According to DD-r2SCANH, LiLuS<sub>2</sub> in R-3m (-1.5% biaxial strain parallel to (0001)) has a computed band gap E<sub>g</sub> of 3.4 eV.

According to LDA, NaCu<sub>2</sub>VS<sub>4</sub> in P-42m (with the lattice vectors of NaCu<sub>2</sub>VSe<sub>4</sub>) has a computed band gap E<sub>g</sub> of 0.8 eV.

According to GGA-PBEsol, Cr<sub>6</sub>GaGe in Pm-3 (ε<sub>biax</sub> = +2.4% in the (001) plane, all other strains zero) has a computed band gap E<sub>g</sub> of 0.0 eV.

At the vdW-DF2 level, CdI2-type SiS<sub>2</sub> shows a computed band gap E<sub>g</sub> of 1.4 eV.